Simulation summary

With TASK on r2SCAN+rVV10 geometries, we obtain for bromine-doped 2H-WS₂ (P63/mmc) at a doping level of 7.7×10²⁰ atoms/cm³ (2.08% S-site substitution) (ordered uncharged dopants in a bulk layered crystal, r2SCAN+rVV10-optimized lattice of the undoped material, spin-orbit effects ignored) (remark: not checked against measurements; its carriers are neither clearly free nor bound; the conduction band edge is ill-defined) a lowest majority-spin CBM sublevel shift (doped minus undoped) of -0.309 eV, a fraction of the majority-spin conduction-band-edge spectral weight in the lowest of its split levels of 22 %, a majority-spin energy shift due to doping of the second-lowest-lying level of the split conduction band bottom of -0.085 eV, a spectral weight of the second-lowest level into which the conduction band edge splits (majority spin) of 38 %, a shift on doping of the third-lowest level into which the conduction band edge splits (majority spin) of -0.007 eV and a spectral weight of the third-lowest level into which the conduction band edge splits (majority spin) of 22 %.

With a collision-limit estimate on PBE0-D3(BJ), we obtain for the gas-phase reaction Zr(nPr)4 → Zr(nPr)3 + nPr (remark: not checked against measurements) a log10 of an upper bound on the high-pressure rate constant in s⁻¹ at 200 °C of -11.0, a log10 of an upper bound on the high-pressure rate constant in s⁻¹ at 300 °C of -5.6 and a log10 of an upper bound on the high-pressure rate constant in s⁻¹ at 400 °C of -1.7.